DFT results

Formula & Symmetry & Theory & Result \\
\hline
stannite CuZn2GaS4 & - & the study of doping limits (r2SCAN+rVV10, against HSE06's band edges) & n-type doping limit below the CBM 0.912 eV; VBM-referenced Fermi energy at the hole-doping limit 0.35 eV \\
Sc2(SeO3)3 & P63/m & the study of doping limits (r2SCAN, against HSE06's band edges) & n-type doping limit below the CBM 1.55 eV \\
orthorhombic Si2(CN2)N2 & No. 41 & the study of doping limits (r2SCAN, against HSE06's band edges) & n-type doping limit below the CBM 0.85 eV \\
Sr2ZnMoO6 & I4/m & the study of doping limits (r2SCAN, against HSE06's band edges) & n-type doping limit below the CBM -0.23 eV; VBM-referenced Fermi energy at the hole-doping limit 1.82 eV; doping limit (lesser of n-type and p-type) -0.23 eV \\
HgCd3Te4 & P-43m & the study of doping limits (r2SCAN+rVV10, against HSE06's band edges) & n-type doping limit below the CBM -0.13 eV; VBM-referenced Fermi energy at the hole-doping limit -0.15 eV \\
trigonal AlSiCN & No. 156 & the study of doping limits (r2SCAN+rVV10, against HSE06's band edges) & n-type doping limit below the CBM 0.70 eV; VBM-referenced Fermi energy at the hole-doping limit 0.71 eV \\
CuPt-ordered GaAlAs2 & R3m & the study of doping limits (r2SCAN+rVV10, against HSE06's band edges) & n-type doping limit below the CBM -0.258 eV; VBM-referenced Fermi energy at the hole-doping limit -0.53 eV \\
rhombohedral K2P & No. 166 & the study of doping limits (r2SCAN+rVV10, against HSE06's band edges) & n-type doping limit below the CBM -0.044 eV; VBM-referenced Fermi energy at the hole-doping limit -0.25 eV \\
orthorhombic K2MgSe2 & No. 72 & the study of doping limits (r2SCAN+rVV10, against HSE06's band edges) & n-type doping limit below the CBM -0.15 eV; VBM-referenced Fermi energy at the hole-doping limit 0.06 eV \\
monoclinic TaNbO4 & No. 12 & the study of doping limits (r2SCAN, against HSE06's band edges) & n-type doping limit below the CBM 0.06 eV \\
orthorhombic BaCaGe & No. 62 & the study of doping limits (r2SCAN, against HSE06's band edges) & n-type doping limit below the CBM -0.718 eV \\
CuP2 & P21/c & the study of doping limits (r2SCAN+rVV10, against HSE06's band edges) & n-type doping limit below the CBM 0.11 eV; VBM-referenced Fermi energy at the hole-doping limit -0.88 eV; doping limit (lesser of n-type and p-type) -0.88 eV \\
tetragonal Cu2GaBS4 & No. 82 & the study of doping limits (r2SCAN, against HSE06's band edges) & n-type doping limit below the CBM 1.80 eV; VBM-referenced Fermi energy at the hole-doping limit -0.28 eV; larger of the n-type and p-type doping limits 1.80 eV \\
byströmite (MgSb2O6) & - & the study of doping limits (r2SCAN, against HSE06's band edges) & n-type doping limit below the CBM -1.11 eV; VBM-referenced Fermi energy at the hole-doping limit 1.17 eV \\
tetragonal Ag2InAlSe4 & No. 82 & the study of doping limits (r2SCAN+rVV10, against HSE06's band edges) & n-type doping limit below the CBM 0.34 eV; VBM-referenced Fermi energy at the hole-doping limit 0.10 eV \\
tetragonal AgIn2SbTe2 & No. 119 & the study of doping limits (r2SCAN, against HSE06's band edges) & n-type doping limit below the CBM -0.41 eV; VBM-referenced Fermi energy at the hole-doping limit 0.17 eV; doping limit (lesser of n-type and p-type) -0.41 eV \\